Crystal; Space group; Method; Result
tetragonal barium peroxide; I4/mmm; r2SCAN+rVV10; "shear modulus 42 GPa; Young's modulus 107 GPa"
monoclinic lanthanum nickel iodide (La₅NiI₅); C2/m; HSE; net moment 0.00 μB/atom